{"compound": "hydroxylated monoclinic HfO2(-111), with 2.3 terminal OH and 2.3 bridging OH per nm²", "system": "N atom (in C9H16HfN2; bonded to 2 C and Hf, and to Hf of the surface; N-C 1.48 Å, N-Hf 2.23 Å, N-surface Hf 2.44 Å) of the adsorbed product of the step O-Hf(C5H5)(NMe2)2* + O → O-Hf(C5H5)(NMe2)(NMeCH2)* + OH (earlier: HfCp(NMe2)3 binds at O-H and loses NMe2 as HNMe2), coverage 0.76 per nm²", "method": "PBEsol ΔSCF on r²SCAN+rVV10 geometries", "remark": "its lab check passed, but had no case like this; the product may have lower forms", "BE(N 1s) relative to E_vac of the surface prior to adsorption (single-line experimental calibration) [eV]": 403.27}